Computed values

| crystal | symmetry | theory | atomic volume [Å3/atom] |
|---|---|---|---|
| monoclinic Si5Ge3Sn2 | Cm, monoclinic | r2SCAN | 23.5 |